Simulation summary

Within PBEsol on HSE06 geometries, a vanadium-for-Zr substitution in m-zirconium oxide (charge -1, spin 1, about C1 symmetry, nucleus: Zr with 7 O at 2.08 to 2.27 Å, 3.42 Å from the atom with the most spin) (remark: not checked against measurements) is found to have a ⁹¹Zr nuclear quadrupole coupling constant (NQCC) of -17.7 MHz.